Simulation summary

BaNiGa2 [R-3m] by HSE12s → electronic DOS in a window of about ±0.2 eV centered on the Fermi energy 0.630 states/eV per atom, mean magnitude of the group velocity on the Fermi surface 5.119 10⁵ m/s
AgZn2AlS4 [I-42m] by DFT (r2SCAN) → electron effective mass m* 0.22 m0
Cr3N [P6322], -1.5% biaxial strain in the (0001) plane by PET-OMat-S (machine-learned potential) → minimum optical phonon frequency ω_min at the Γ point (imaginary modes negative) 127.7 cm-1
Ba2SrMg [P4/mmm] by DFT (PBEsol) → bulk modulus B 13 GPa